{"formula": "CrPt5", "sg": "P4/mmm", "xc": "r2SCAN", "remark": "doubtful", "formation energy [eV per atom]": -0.14}
{"formula": "NiAu3", "sg": "I4/mmm", "case": "palladium-for-gold substitution (site 3 of 3), dopant: Pd, 3.33%", "xc": "r2SCAN", "remark": "doubtful", "electronic density of states near the Fermi level (within about 0.4 eV) [states/eV per atom]": 0.775}
{"formula": "Zr2Nb2CN", "sg": "P4mm", "xc": "r2SCAN", "lattice constant a [Å]": 3.153, "c-axis length [Å]": 9.154}
{"formula": "wurtz-kesterite Ag2ZnSiS4", "case": "iodine-for-sulfur substitution (site 4 of 4), 1 out of 16", "xc": "HSE06", "theoretical maximum bandgap in the neighbourhood of the Fermi energy [eV]": 1.769, "theoretical energy gap between occupied and unoccupied states [eV]": 0.748, "total spin moment ms of the cell [Bohr magnetons]": 1, "maximum atom-resolved spin moment [Bohr magnetons]": 0.261, "experiment": "undoped Ag2ZnSiS4 (Pc): optical gap = 3.28 eV"}